Calculated properties

orthorhombic SnPtCd2 (space group Cmc21, orthorhombic) / MACE-MPA-0 (machine-learned potential) / minimum optical phonon frequency ω_min at the Γ point (imaginary modes negative): 42.90 cm⁻¹
orthorhombic CrIrSc2O8 (space group Cmmm, orthorhombic) / PET-OMat-S (machine-learned potential) / minimum optical phonon frequency ω_min at the Γ point (imaginary modes negative): 144.3 cm⁻¹
orthorhombic Cd6SSe2Te3 (space group Pmm2, orthorhombic) / DFT (PBEsol) / minimum optical phonon frequency ω_min at the Γ point (imaginary modes negative): 27.23 cm⁻¹
monoclinic Ge6S3Se2Te (space group Cm, monoclinic) / PET-OMAD-S (machine-learned potential) / minimum optical phonon frequency ω_min at the Γ point (imaginary modes negative): 46.92 cm⁻¹
monoclinic C10H16N4O4 (space group P21/c, monoclinic) / r2SCAN+D3(BJ) / minimum optical phonon frequency ω_min at the Γ point (imaginary modes negative): 22.68 cm⁻¹
TiPdSi (space group P4/nmm) / SevenNet-0 (machine-learned potential) / minimum optical phonon frequency ω_min at the Γ point (imaginary modes negative): 53.53 cm⁻¹
orthorhombic ZrSiO4 (space group Cmmm, orthorhombic) / r2SCAN meta-GGA / minimum optical phonon frequency ω_min at the Γ point (imaginary modes negative): 142.2 cm⁻¹ / mean clamped-ion dielectric constant: 4.195 / long-wavelength refractive index n_∞ averaged over polarisation directions: 2.048 [experiment: ZrSiO4 (zircon): refractive index 1.923 (at 589 nm, birefringent); ZrSiO4 (zircon, I41/amd): electronic permittivity 3.84 (above 10^12 Hz)]
monoclinic BaAs2H8 (space group C2/m, monoclinic) / PET-MAD-S 1.6+D3(BJ) (machine-learned potential) (remark: doubtful: it relaxed to a cell whose proportions differ from the given one's by over 8%) / minimum optical phonon frequency ω_min at the Γ point (imaginary modes negative): -111.2 cm⁻¹
orthorhombic AlGa2As2P (space group Imm2, orthorhombic) / PET-MAD-S 1.6 (machine-learned potential) / minimum optical phonon frequency ω_min at the Γ point (imaginary modes negative): 83.00 cm⁻¹
monoclinic Mo9Ta2 (space group C2/m, monoclinic) / EAM (force field) / minimum optical phonon frequency ω_min at the Γ point (imaginary modes negative): 100.9 cm⁻¹
trigonal Pb3Pt2 (space group P-3m1, trigonal) / HSE06 hybrid DFT / minimum optical phonon frequency ω_min at the Γ point (imaginary modes negative): 46.35 cm⁻¹
V2RhCo (space group P4/mmm) / PET-OMat-S (machine-learned potential) / minimum optical phonon frequency ω_min at the Γ point (imaginary modes negative): 108.7 cm⁻¹
HfNiSiAs (space group P4/nmm) / MACE-MPA-0 (machine-learned potential) / minimum optical phonon frequency ω_min at the Γ point (imaginary modes negative): 80.86 cm⁻¹
hexagonal PtZrSi (space group P-62m, hexagonal) / DFT (PBEsol) / minimum optical phonon frequency ω_min at the Γ point (imaginary modes negative): 66.07 cm⁻¹
tetragonal Ir2Mo5Nb (space group P-4m2, tetragonal) / SevenNet-l3i5 (machine-learned potential) / minimum optical phonon frequency ω_min at the Γ point (imaginary modes negative): 75.52 cm⁻¹
beta-InSe (space group P63/mmc), at 1 GPa / HSE06+D3 / minimum optical phonon frequency ω_min at the Γ point (imaginary modes negative): 13.44 cm⁻¹
orthorhombic ZnSiO3 (space group Cmcm, orthorhombic) / DFT (PBEsol) / minimum optical phonon frequency ω_min at the Γ point (imaginary modes negative): 83.99 cm⁻¹ / mean clamped-ion dielectric constant: 4.194 / absorption edge at α = 10 μm⁻¹: 4.631 eV / reflectivity R(λ = 589 nm): 12.46 % / refractive index at a wavelength of 589 nm: 2.091 / optical extinction coefficient at a wavelength of 589 nm: 0.000 [experiment: ZnSiO3 (amorphous): refractive index 1.65 (at 589 nm)]
Cd2Mg5S7 (space group R3m) / MACE-MPA-0 (machine-learned potential) / minimum optical phonon frequency ω_min at the Γ point (imaginary modes negative): 26.13 cm⁻¹
tetragonal CHN (space group I4mm, tetragonal), at 1.5 GPa / HSE06+D3 / minimum optical phonon frequency ω_min at the Γ point (imaginary modes negative): 241.3 cm⁻¹
Cd3Hg2ZnS6 (space group P3m1) / r2SCAN meta-GGA / minimum optical phonon frequency ω_min at the Γ point (imaginary modes negative): 20.62 cm⁻¹
trigonal Al5InAs4Sb2 (space group P3m1, trigonal) / DFT (PBEsol) / minimum optical phonon frequency ω_min at the Γ point (imaginary modes negative): 27.14 cm⁻¹
monoclinic C5H5Br5 (space group P21/c, monoclinic), at 2 GPa / r2SCAN+D3(BJ) / minimum optical phonon frequency ω_min at the Γ point (imaginary modes negative): 34.25 cm⁻¹
tetragonal LiPbSeF (space group P4/nmm, tetragonal) / PET-MAD-S 1.6 (machine-learned potential) / minimum optical phonon frequency ω_min at the Γ point (imaginary modes negative): 27.70 cm⁻¹
Pt3Ni4Cu (space group I4/mmm) / PET-OMat-S (machine-learned potential) / minimum optical phonon frequency ω_min at the Γ point (imaginary modes negative): 86.48 cm⁻¹
MgPb3TeSe3 (space group Pm) / PET-OMAD-S (machine-learned potential) / minimum optical phonon frequency ω_min at the Γ point (imaginary modes negative): 32.11 cm⁻¹
cubic TiMg6O8 (space group Fm-3m, cubic), -1% uniaxial strain along [001] / CAM-B3LYP / minimum optical phonon frequency ω_min at the Γ point (imaginary modes negative): 189.0 cm⁻¹
rhombohedral La4AsS3 (space group R-3m, rhombohedral) / PET-OMat-S (machine-learned potential) / minimum optical phonon frequency ω_min at the Γ point (imaginary modes negative): 66.15 cm⁻¹
triclinic C9H6FeO8 (space group P-1, triclinic) / rVV10 / minimum optical phonon frequency ω_min at the Γ point (imaginary modes negative): 35.65 cm⁻¹
trigonal In3Au3Ni3Ag (space group P3m1, trigonal) / SevenNet-l3i5 (machine-learned potential) / minimum optical phonon frequency ω_min at the Γ point (imaginary modes negative): 33.80 cm⁻¹
tetragonal ZnRh2Np2 (space group P4/mbm, tetragonal) / DFT (PBEsol) / minimum optical phonon frequency ω_min at the Γ point (imaginary modes negative): 43.13 cm⁻¹
tetragonal Zn4HgS3Se2 (space group I-4m2, tetragonal) / DFT (PBEsol) / minimum optical phonon frequency ω_min at the Γ point (imaginary modes negative): 22.46 cm⁻¹
rhombohedral InBiCl6 (space group R-3, rhombohedral) / PET-OMat-S+D3(BJ) (machine-learned potential) / minimum optical phonon frequency ω_min at the Γ point (imaginary modes negative): 59.30 cm⁻¹